Simulation summary

compound & symmetry & system & theory & remark & result \\
\hline
C4CdHgN4S3Se & P1 & - & PBEsol & doubtful: two programs disagree under PBEsol & volume 22 Å³ per atom \\
calcium lanthanum gallium silicide CaLaGaSi & Amm2 & - & mBEEF & doubtful: it includes the strain energy of another functional's geometry & formation energy -0.6 eV per atom \\
I2PtTe & P21/m & - & r²SCAN+rVV10 & - & hole mass (harmonic mean over directions) 0.624 m_e \\
NbNi4Ga & C2/m & +2% biaxial strain in the (010) plane, other dimensions held & HSE06 & doubtful: it relaxed to a cell whose proportions differ from the given one's by over 8% & calculated band gap 0.0 eV \\
SiS & Cmc21 & +3% biaxial strain in the (010) plane & LDA & - & density of states within about 0.2 eV of the Fermi level 0.055 states/eV per atom \\
tungsten molybdenum nitride WMoN2 & P3m1 & - & PBEsol & - & lattice constant a 2.904 Å; lattice constant c 6.312 Å; density 11.09 g/cm³; mean distance to the nearest neighbour 1.978 Å \\
cadmium magnesium zinc selenide CdMg2Zn2Se5 & R3m & - & HSE06 & - & calculated band gap 2.3 eV \\
indium aluminum antimonide InAlSb2 & Pmn21 & - & HSE06 & - & calculated band gap 1.1 eV \\